Simulation summary

Crystal	Space group	Theory	Pugh's ratio B/G	Speed of sound (longitudinal) [km s⁻¹]	Transverse speed of sound [km s⁻¹]	Average sound velocity [km s⁻¹]	Debye temperature θ$_D$ [K]	κ$_{ph}$,min [W/mK]
NiNb$_2$O$_6$	P321, trigonal	r2SCAN+U	2.12	7.53	4.05	4.52	605	1.8